{"formula": "YNpIr3In", "sg": "No. 164", "xc": "r²SCAN", "calculated density [g/cm³]": 14.72, "cohesive energy of the solid [eV/atom]": 6.07, "DOS at the Fermi level [per eV per atom]": 0.542}
{"formula": "Sr2ZrCl8", "sg": "No. 14", "xc": "r2SCAN+rVV10", "calculated density [g/cm³]": 3.07, "formation energy ΔEcp relative to the most competing phases [meV/atom]": 24, "cohesive energy of the solid [eV/atom]": 4.41}